At the DFT (LDA) level, Co3NiV2 (Cmmm) shows a density of electronic states g(E) within roughly 0.2 eV on either side of the Fermi level of 1.158 states/eV per atom. At the DFT-r2SCAN level, SnTi3 (Pm-3m) (under biaxial strain of +0.8% in the (001) plane) shows a density of electronic states g(E) within roughly 0.2 eV on either side of the Fermi level of 1.263 states/eV per atom, a mean Fermi velocity ⟨v_F⟩ of 2.119 10⁵ m/s, a total energy per atom referenced to zero strain of 0.772 meV atom⁻¹ and a ⟨σ_∥⟩ (tension positive) of 0.691 GPa. At the r2SCAN+D3(BJ) level, C3GeSi4 (P-43m) (under biaxial strain of +1.6% in the (001) plane) shows a density of electronic states g(E) within roughly 0.2 eV on either side of the Fermi level of 0.120 states/eV per atom, a total energy per atom referenced to zero strain of 6.265 meV atom⁻¹ and a ⟨σ_∥⟩ (tension positive) of 4.953 GPa. According to DFT (LDA), SSeSn2Te2 (Pm) has a density of electronic states g(E) within roughly 0.2 eV on either side of the Fermi level of 0.325 states/eV per atom. At the HISS level, body-centered tetragonal In (uniaxial [110] strain of +1.6%) shows a density of electronic states g(E) within roughly 0.2 eV on either side of the Fermi level of 0.357 states/eV per atom and a mean Fermi velocity ⟨v_F⟩ of 18.73 10⁵ m/s. According to HISS+SOC, Ca2Cu3Sb (R-3m) (using the Ca2Pd3Sb cell parameters) has a density of electronic states g(E) within roughly 0.2 eV on either side of the Fermi level of 0.388 states/eV per atom. According to DFT (LDA), AgCu2I4 (I-4) has a density of electronic states g(E) within roughly 0.2 eV on either side of the Fermi level of 0.771 states/eV per atom. At the DFT-HSE06 level, C4Ta2VW (Pmm2) shows a density of electronic states g(E) within roughly 0.2 eV on either side of the Fermi level of 0.550 states/eV per atom. According to DFT-HSE06, Ba3Ca (Fm-3m) has a density of electronic states g(E) within roughly 0.2 eV on either side of the Fermi level of 1.305 states/eV per atom and a mean Fermi velocity ⟨v_F⟩ of 2.418 10⁵ m/s. According to DFT-PBEsol, AgPdRhTi (Pmmm) has a density of electronic states g(E) within roughly 0.2 eV on either side of the Fermi level of 0.349 states/eV per atom, a mean Fermi velocity ⟨v_F⟩ of 2.773 10⁵ m/s, an arithmetic mean of the Voigt and Reuss shear moduli of 91.21 GPa, a VRH-averaged elastic modulus E of 237.3 GPa, a ν_VRH of 0.301 and a polycrystalline longitudinal sound velocity of 5.572 km/s. According to DFT-r2SCAN, CaIr4Y (F-43m) has a density of electronic states g(E) within roughly 0.2 eV on either side of the Fermi level of 0.858 states/eV per atom, an arithmetic mean of the Voigt and Reuss shear moduli of 76.59 GPa, a VRH-averaged elastic modulus E of 203.6 GPa, a C11 of 279.0 GPa, a C12 of 158.1 GPa and a C44 of 89.71 GPa. At the HSE06+D3(BJ) level, Pt3S3SeTe2 (P3m1) (under biaxial strain of -1.2% in the (0001) plane) shows a density of electronic states g(E) within roughly 0.2 eV on either side of the Fermi level of 0.245 states/eV per atom, a total energy per atom referenced to zero strain of 3.697 meV atom⁻¹ and a ⟨σ_∥⟩ (tension positive) of -2.693 GPa. At the mBEEF level, AgSi3Sr (I4mm) shows a density of electronic states g(E) within roughly 0.2 eV on either side of the Fermi level of 0.219 states/eV per atom. At the DFT-r2SCAN level, CaGeHZn (P4/nmm) (using the CaNiGeH cell parameters) shows a density of electronic states g(E) within roughly 0.2 eV on either side of the Fermi level of 0.245 states/eV per atom. According to AM05, HfN2Zr (I4_1/amd) has a density of electronic states g(E) within roughly 0.2 eV on either side of the Fermi level of 0.304 states/eV per atom. According to r2SCAN+D3(BJ)-ATM, Ag5Sn (R32) (+3.6% biaxial strain in the (10-10) plane) has a density of electronic states g(E) within roughly 0.2 eV on either side of the Fermi level of 0.245 states/eV per atom, a total energy per atom referenced to zero strain of 18.28 meV atom⁻¹ and a ⟨σ_∥⟩ (tension positive) of 4.425 GPa. At the DFT-HSE06 level, Cu2In3 (P-3m1) shows a density of electronic states g(E) within roughly 0.2 eV on either side of the Fermi level of 0.339 states/eV per atom. At the DFT-HSE06 level, LuP2Ti2Zr (I4mm) shows a density of electronic states g(E) within roughly 0.2 eV on either side of the Fermi level of 0.476 states/eV per atom. At the WC+SOC level, HNPb2 (P-3m1) shows a density of electronic states g(E) within roughly 0.2 eV on either side of the Fermi level of 0.294 states/eV per atom and a mean Fermi velocity ⟨v_F⟩ of 5.868 10⁵ m/s. At the DFT-HSE06 level, BaLaPt2Zn2 (P-3m1) (remark: doubtful) shows a density of electronic states g(E) within roughly 0.2 eV on either side of the Fermi level of 0.587 states/eV per atom. At the DFT-PBEsol level, CuNi2Ti (I4/mmm) shows a density of electronic states g(E) within roughly 0.2 eV on either side of the Fermi level of 0.446 states/eV per atom, a mean Fermi velocity ⟨v_F⟩ of 3.926 10⁵ m/s, a ħω_p (directional average) of 4.277 eV, an unscreened plasma energy in the basal plane of 3.951 eV, a c-axis Drude plasma frequency of 4.863 eV and a ⟨ρλ⟩ (orientational average) of 12.11 10⁻¹⁶ Ω m². According to DFT-PBEsol, Au2Ge2Y (I4/mmm) has a density of electronic states g(E) within roughly 0.2 eV on either side of the Fermi level of 0.255 states/eV per atom, an arithmetic mean of the Voigt and Reuss shear moduli of 27.62 GPa, a VRH-averaged elastic modulus E of 76.41 GPa, a C11 of 136.2 GPa, a C12 of 81.51 GPa and a C13 of 98.94 GPa. According to WC, BHf3N2 (Immm) (under biaxial strain of -0.75% in the (001) plane) has a density of electronic states g(E) within roughly 0.2 eV on either side of the Fermi level of 0.238 states/eV per atom. According to DFT (LDA), InCu (P63/mmc) (at 20 GPa) has a density of electronic states g(E) within roughly 0.2 eV on either side of the Fermi level of 0.399 states/eV per atom and a mean Fermi velocity ⟨v_F⟩ of 10.82 10⁵ m/s. According to WC, Al6NbTi (C2/m) has a density of electronic states g(E) within roughly 0.2 eV on either side of the Fermi level of 0.335 states/eV per atom. At the DFT (LDA) level, Ge4MoTi (F222) shows a density of electronic states g(E) within roughly 0.2 eV on either side of the Fermi level of 0.519 states/eV per atom. At the optB86b-vdW level, ZnLaSn (P4/nmm) (on the lattice of MgLaSn) shows a density of electronic states g(E) within roughly 0.2 eV on either side of the Fermi level of 0.785 states/eV per atom. According to DFT-r2SCAN, CoInSi (P21/m) (+3% biaxial strain in the (010) plane) has a density of electronic states g(E) within roughly 0.2 eV on either side of the Fermi level of 0.514 states/eV per atom, a total energy per atom referenced to zero strain of 17.28 meV atom⁻¹ and a ⟨σ_∥⟩ (tension positive) of 5.599 GPa. According to DFT (LDA), BaCaSn2Zn2 (P-3m1) has a density of electronic states g(E) within roughly 0.2 eV on either side of the Fermi level of 0.216 states/eV per atom. According to rVV10, S2Se4Sn2Ti (C2/m) has a density of electronic states g(E) within roughly 0.2 eV on either side of the Fermi level of 0.259 states/eV per atom. According to WC, Ca2CuIrN2 (Pmmm) has a density of electronic states g(E) within roughly 0.2 eV on either side of the Fermi level of 0.311 states/eV per atom. According to DFT-PBEsol, TaPt2 (Cmcm) has a density of electronic states g(E) within roughly 0.2 eV on either side of the Fermi level of 0.442 states/eV per atom, a ħω_p (directional average) of 4.176 eV and a ⟨ρλ⟩ (orientational average) of 15.77 10⁻¹⁶ Ω m².